First-principles data

Formula & Symmetry & Case & Theory & net spin magnetisation per cell [Bohr magnetons] & Maximum local spin moment [Bohr magnetons] \\
\hline
K2PdC2 & P-3m1, no. 164 & neutral H interstitial (H_i), periodic cell with 30 atoms & DFT-PBE & 1 & 0.286 \\